Calculated properties

low quartz (SiO2), Na substituting for Si | r2SCAN meta-GGA | local moment on the Na atom (charge 0, in its PAW sphere): 0.00 μB